| formula | system | method | remark | harmonic vibrational wavenumber ν̃ [cm⁻¹] |
|---|---|---|---|---|
| α-cristobalite SiO2(101) with 4.9 single silanols per nm² | band of the bend of OH bonded to Si (mixed with the Si-O stretch of OH bonded to Si; motion of the slab's own bonds; the lower in wavenumber of 2 such; one mode per cell) at the reacting site before the step O-SiMe3* + WF6 → O-WF5* + SiMe3F (earlier: SiMe3(NMe2) binds at O-H and loses NMe2 as HNMe2), 1.6 nm² cell | r²SCAN+rVV10 | such values missed their lab check in r2SCAN+rVV10 | 885 |